Computed values

1. zero-bias junction of FE Hf0.5Zr0.5O2(001) (Pca2_1) with N-terminated MoN(0001) on both sides, 8 cation planes thick, ordered alloy, NiAs-type MoN strained to fit the film, abrupt single-domain model, polarization counted from cubic fluorite: TASK on r²SCAN+rVV10 geometries (remark: not checked against measurements; the electrode is strained by up to 8.1%; an electrode reconstructed) out-of-plane electric field in the film (negative if it opposes the polarization) 2.5 MV/cm
2. shorted SrRuO3(001)/PbTiO3(001)/SrRuO3(001) MFM stack (tetragonal P4mm ferroelectric, SrO electrode termination), 21 cation planes thick, ending in TiO2, cubic perovskite SrRuO3 strained to fit the film, abrupt single-domain model, planes counted from the interface that the polarization points away from: r²SCAN+rVV10 (remark: not checked against measurements) density of states at the Fermi level in cation plane 1 0.011 per eV per cation, density of states at the Fermi level in cation plane 2 0.0022 per eV per cation, density of states at the Fermi level in cation plane 3 0.00023 per eV per cation, density of states at the Fermi level in cation plane 4 7.6e-05 per eV per cation, density of states at the Fermi level in cation plane 5 1.1e-05 per eV per cation, density of states at the Fermi level in cation plane 6 2.1e-06 per eV per cation
3. pristine Mo(110) compared with an amorphous Si3N4 surface carrying 4.3 NH2 and 4.3 NH groups per nm², initial uptake of dicarbonyl(methylcyclopentadienyl)(nitrosyl)molybdenum with no inhibitor, precursor at 10 Pa: transition-state theory on rev-vdW-DF2//r²SCAN+rVV10 (no better than guessing on published processes) (remark: this method missed its lab check on sticking probabilities; first steps on ideal surfaces, not a film's selectivity; one patch of a glass that a learned potential made; the slab has a lower form; this approach missed its lab check on selectivity; uptake on Mo(110) may be too high) log10 of the uptake rate on Mo(110) over that on Si3N4 (150 °C) 12.9, log10 of the uptake rate on Mo(110) over that on Si3N4 (250 °C) 11.5, log10 of the uptake rate on Mo(110) over that on Si3N4 (350 °C) 10.5
4. the gas-phase ion-pair formation e⁻ + Ru(CO)3(N2) → Ru(CO)3⁻ + N2⁺ + e⁻: CCSD(T)//ωB97X-D3(BJ) (remark: not checked against measurements; some of this molecule's thresholds have a large triples correction) thermochemical threshold energy at 0 K 14.63 eV
5. *CHCHCHCC + *O → *CCHCHCC + *OH on Mo(111): rev-vdW-DF2 (remark: this method missed its lab check) activation barrier from the separately adsorbed reactants 0.88 eV
6. gaseous GeH2(NHMe2), name: (dimethylamine)dihydridogermanium: binary-encounter-Bethe (BEB) theory on Hartree-Fock orbitals with an ωB97M-V threshold (remark: not checked against measurements) electron-impact ionization rate coefficient (Maxwellian electrons, kT = 2 eV) 1e-15 m³/s, electron-impact ionization rate coefficient (Maxwellian electrons, kT = 3 eV) 5.5e-15 m³/s, electron-impact ionization rate coefficient (Maxwellian electrons, kT = 5 eV) 2.6e-14 m³/s, electron-impact ionization rate coefficient (Maxwellian electrons, kT = 10 eV) 1.1e-13 m³/s
7. isolated neutral Ni–Ta atom pair, lowest electronic state found, relative to the separate atoms: scalar-relativistic PBE0 (remark: not checked against measurements) interaction energy (0.35 Å apart) 7304.2 eV, interaction energy (0.4 Å apart) 4913.9 eV, interaction energy (0.45 Å apart) 3416.3 eV, interaction energy (0.5 Å apart) 2442.1 eV, interaction energy (0.6 Å apart) 1305.1 eV, interaction energy (0.7 Å apart) 705.3 eV
8. aqueous cleavage of the Si-Si bond of SiH3-SiH3 (a cluster model of silicon) by F⁻, 3 further explicit waters, etchant at 1 mol/L, associative path: ωB97M-V/SMD//B3LYP-D4 (remark: this method missed its lab check) Gibbs energy of the product complex relative to the separated reactants (25 °C) -42.0 kJ/mol
9. gold atom replacing selenium in a free-standing InSe monolayer: r²SCAN+rVV10 most stable charge with Fermi level in mid gap 1 e
10. perovskite SrTiO3 with 2 Er for Ti and 1 O vacancy in 4 formula units, lowest arrangement found, stress-free, space group Pm, pseudocubic axes a ≤ b ≤ c: r²SCAN+rVV10 (remark: not checked against measurements; omits the quantum motion that keeps real SrTiO3 non-polar; includes local shifts around the defects) mean polar displacement of Ti along a 0.025 Å, mean polar displacement of Ti along b 0.052 Å, mean polar displacement of Ti along c 0.000 Å, ionic polarization from formal charges 2.6 μC/cm²
11. AlMe2Cl adsorbed on bare anatase TiO2(001), coverage 0.78 per nm², intact: rev-vdW-DF2//r²SCAN+rVV10 (remark: not checked against measurements; the real surface's reconstruction is left out; at best metastable, as a reacted form is lower in r2SCAN+rVV10) adsorption energy (against half a free [AlMe2Cl]2 molecule) -1.90 eV
12. Au2/Al(111), lowest form found, unreacted with the surface: r²SCAN+rVV10 (remark: this method missed its lab check) binding energy per atom against isolated adatoms (positive if bound) 0.10 eV, energy to detach one atom as an isolated adatom 0.19 eV, energy per atom relative to the bulk metal 0.02 eV, binding energy per atom against free atoms (positive if bound) 3.79 eV
13. the aqueous cleavage of the Si-C bond of Si(CH2SiH3)2F-CH2SiH3 (a cluster model of SiC or SiCO) by acid hydrolysis with H3O⁺, 3 further explicit waters, etchant at 1 mol/L, direct path with no adduct: ωB97M-V/SMD//B3LYP-D4 (remark: this method missed its lab check; the change with temperature is unreliable; probably too high, as the hydronium must stay beside the bond) Gibbs energy barrier at 80 °C (largest rise from the reactants or any minimum reached first) 181.5 kJ/mol, log10 of the Eyring rate per bond in s⁻¹ (80 °C, 1 mol/L of etchant) -14.0, Gibbs energy barrier at 160 °C (largest rise from the reactants or any minimum reached first) 196.5 kJ/mol, log10 of the Eyring rate per bond in s⁻¹ (160 °C, 1 mol/L of etchant) -10.7
14. (111) face of bare copper, ordered monolayer of the sulfonic acid C4H10O3S (R-SO3H → RSO3* + ½ H2, R = butyl), 4.55 molecules per nm², 1 per cell: rev-vdW-DF2 (remark: not checked against measurements) reaction energy per molecule (from the uncoated surface and the gas, negative if favourable) -1.23 eV, reaction energy per area (from the uncoated surface and the gas, negative if favourable) -5.6 eV/nm², work function of the uncoated surface 5.07 eV
15. one Ca atom on a free-standing trigonal-prismatic (1H) MoSe2 monolayer missing one Se atom from its upper face: HSE06+rVV10 on r²SCAN+rVV10 geometries (remark: not checked against measurements; assumes that the spin changes freely) barrier to pass through the sheet from where it lands (from above) 5.37 eV, barrier to pass through the sheet from where it lands (from below) 3.84 eV
16. cubic W (Im-3m, no. 229), under a constant hydrostatic tension of 2 GPa, in tension along [100], other stresses relaxed, stress and strain counted from the hydrostatic state: RPBE true tensile stress (at 1% tensile strain) 3.88 GPa, true tensile stress (at 2.5% tensile strain) 9.13 GPa, true tensile stress (at 5% tensile strain) 16.3 GPa, true tensile stress (at 7.5% tensile strain) 22.0 GPa, true tensile stress (at 10% tensile strain) 25.4 GPa, true tensile stress (at 12.5% tensile strain) 26.5 GPa
17. the reaction HCO* → CO* + H* on Si-terminated C54-TiSi2(111): harmonic transition-state theory on rev-vdW-DF2 (remark: this method missed its lab check on barriers; no saddle was found on the path) log10 of the forward rate constant in s⁻¹ (200 °C) 7.4, log10 of the forward rate constant in s⁻¹ (300 °C) 8.7, log10 of the forward rate constant in s⁻¹ (400 °C) 9.6, log10 of the backward rate constant in s⁻¹ (300 °C, per site at unit coverages) 5.4
18. monoclinic HfO2 (P21/c), N on O's site next to N on O's site, charge +1, spin 1/2, on the O site with 3 Hf at a mean 2.08 Å and the O site with 3 Hf at a mean 2.08 Å, about C1 symmetry, nucleus: Hf with 6 O at 2.05 to 2.25 Å and 1 N at 2.19 Å, 2.19 Å from the atom with the most spin: DFT-HSE06 (remark: the isotropic part lacks core polarization) isotropic ¹⁷⁷Hf hyperfine coupling a -10.6 MHz, axial ¹⁷⁷Hf hyperfine coupling b (A∥ = a + 2b) 0.76 MHz
19. O vacancy with added F near the amorphous SiO2/amorphous InGaZnO4 interface, 1.3 Å into the amorphous InGaZnO4 from interface 1: DFT-HSE06 (remark: one site in one model; a lower structure may be missing; not checked against measurements) binding energy (positive if bound) relative to a free F atom (Fermi level at the VBM of amorphous InGaZnO4) 2.46 eV, binding energy (positive if bound) relative to a free F atom (Fermi level at mid-gap of amorphous InGaZnO4) 3.77 eV, binding energy (positive if bound) relative to a free F atom (Fermi level at the CBM of amorphous InGaZnO4) 5.08 eV
20. peroxide state of self-trapped holes (charge +2) in amorphous In-Zn oxide with cation ratio In:Zn = 1:1, on atoms within a few Å of an O site at the top of the valence band, originally bonded to Zn at 1.97 Å, Zn at 2.05 Å, In at 2.15 Å, In at 2.19 Å: HSE06 (relaxed in HSE06) (remark: a learned potential made the glass; not checked against measurements, and a related check on crystals missed; one site in one model; includes a lasting rearrangement of the glass) transition level below conduction band (+2/0) 1.04 eV, transition level above valence band (+2/0) 1.13 eV
21. TiN(100) (clean surface), reaction HfCl4 → HfCl3* + Cl* at a full inhibitor layer of butanal (bound by butanal → C4H7O* + ½ H2; 5.6 per nm²), less one molecule per cell,, 1.78 nm² cell, gas at 10 Pa: transition-state theory on r²SCAN+rVV10 (remark: not checked against measurements; from a constrained structure, not a true saddle; other bonds change too; with estimated vibrations) log10 of the reverse rate constant in s⁻¹ (250 °C) 0.2, log10 of the forward rate per site in s⁻¹, ignoring the reverse reaction (250 °C) 4.0
22. clean NiO(100) slab, reaction Ni(acac)2* + 2 H* (on O) → Ni vacancy holding 2 H + Ni(acac)2(g) at a top Ni atom (originally bonded to 5 O), 1.38 nm² cell: rev-vdW-DF2//r²SCAN+rVV10 (remark: not checked against measurements; another spin state is close in energy; crowded by its periodic images) desorption energy of the etch product 1.48 eV
23. cubic intermetallic LiPtIn2 (Fm-3m, no. 225), r2SCAN structure: LAK ballistic conductance per area (across the (001) plane) 0.630 ×10¹⁵ S/m², ballistic conductance per area (across the (110) plane) 0.611 ×10¹⁵ S/m², ballistic conductance per area (across the (111) plane) 0.643 ×10¹⁵ S/m²
24. isolated neutral Co–Se atom pair, lowest electronic state found, head-on collision, by centre-of-mass energy: scalar-relativistic LDA (remark: not checked against measurements) distance of closest approach (at 1 eV) 1.563 Å, distance of closest approach (at 3 eV) 1.513 Å, distance of closest approach (at 10 eV) 1.391 Å, distance of closest approach (at 30 eV) 1.218 Å, distance of closest approach (at 100 eV) 0.991 Å, distance of closest approach (at 300 eV) 0.785 Å
25. a 2-atom Ru cluster on bare α-Al2O3(0001), lowest form found, unreacted with the surface: rev-vdW-DF2 (remark: the same calculation in r2SCAN+rVV10 missed its lab check; the flat form isn't level) binding energy per atom against isolated adatoms (positive if bound) 1.48 eV, energy to detach one atom as an isolated adatom 2.96 eV, energy per atom relative to the bulk metal 3.64 eV, binding energy per atom against free atoms (positive if bound) 3.52 eV
26. gaseous AlCl2(OCH2CF3), name: dichloro(2,2,2-trifluoroethoxo)aluminium: B2GP-PLYP-D3(BJ)//ωB97X-D3(BJ) (remark: not checked against measurements) vertical ionization energy 11.41 eV, adiabatic ionization energy 10.63 eV, adiabatic electron affinity 1.18 eV, anion vertical detachment energy 2.87 eV
27. cubic Ru (Fm-3m, no. 225), Cd substituting for Ru at an intrinsic stacking fault (ISF) on (111): RPBE on rescaled r²SCAN geometries (VASP) (remark: not checked against measurements; the reference site may not be converged) segregation energy (on the site nearest the fault plane, negative if bound) 0.707 eV, segregation energy (on the lowest site near the fault, negative if bound) -0.093 eV
28. gas-phase reaction Al(CH3CH(CH3)O)(CH3)2 + Si(OH)(OSiH3)3 → Al(OSi(OSiH3)3)(CH3CH(CH3)O)(CH3) + CH4, second reactant: a molecular model of a lone silanol; surface modeled: silica: ωB97X-D3(BJ) (remark: the new group bends back onto the metal, which a surface may not allow) Al-O distance (new bond in the first product) 1.72 Å, Al-O Mayer bond order (new bond in the first product) 1.05, Hirshfeld charge on the Al in the first product 0.58 e
29. NiAl(110) slab, initially bare, with F surface coverage of 4.3 atoms per square nanometre, removal of one surface atom as NiF2(g), 0.92 nm² cell: rev-vdW-DF2//r²SCAN+rVV10 (remark: not checked against measurements; a rebuilt layer, which a real surface needn't reach; an upper bound) removal energy (at the easiest site found, with any ligands taken from the surface) 6.05 eV
30. gas-phase ion-pair formation e⁻ + ZnCl(iPr-amd) → ZnCl⁻ + iPr-amd⁺ (rearranged) + e⁻, iPr-amd: N,N'-diisopropylacetamidinato: r²SCAN-D4//ωB97X-D3(BJ) (remark: not checked against measurements) thermochemical threshold energy at 0 K 7.26 eV
31. Si (Fd-3m, no. 227), ordered C-for-Si substitution (1 per 16 Si sites), neutral Si15C cell of symmetry F-43m: RPBE mean lattice constant a (of the host's cell) 5.367 Å
32. amorphous InGaZnO_x (In/Ga/Zn molar ratio 1/1/4), O atom (bonded to 1 In, 1 Ga and 2 Zn; 3.45 Å from the defect) at interstitial H (charge -1; as H on metal; nearest metals Ga at 1.5 Å, Ga at 2.3 Å, Zn at 2.5 Å, Zn at 3.0 Å and Ga at 3.1 Å): HSE06 on r²SCAN geometries (remark: such values missed their lab check; a learned potential made the glass; usually not the lowest form at this charge) quadrupole coupling C_Q of ¹⁷O 2.47 MHz